## LiHg9 (Pmmm, No. 47)
HISS results
computed band gap: 0.00 eV